Computed values

1. orthorhombic Al2 As1 Ga2 N2 Sb1 (space group Pmm2): HSE (remark: doubtful: the cell and its end members may not have kept one structure) alloy formation enthalpy from the Pmm2 parent compounds Al4N2AsSb and Ga4N2AsSb -64.43 meV atom⁻¹